Computed values

formula & space group & system & functional & result \\
\hline
NiCo$_{3}$P$_{4}$ & Pm & Au dopant on a Co site (site 1 of 3), site fraction 1/12 & r²SCAN+SOC & electronic density of states near the Fermi level (within about 0.4 eV) 0.519 states/eV per atom \\
AgPt & P4/nmm & (110)-oriented surface, thickness t = 5.9 Å & DFT (r2SCAN) & E$_{surf}$ 1.55 J m-2 \\